{"formula": "gas-phase reaction Mo(SiMe3)F5 → MoF5 + SiMe3", "xc": "PBE0-D3(BJ)", "interatomic distance from molybdenum to the silicon atom of the leaving ligand in the reactant [Å]": 2.617, "total Wiberg-Mayer bond order to the dissociating ligand": 0.65, "relaxed force constant of the bond that breaks [N/m]": 117, "Σq_Bader over the atoms of the leaving ligand, reactant state [e]": 0.58, "bond snapping energy (electronic, unrelaxed fragments) [kJ mol⁻¹]": 217}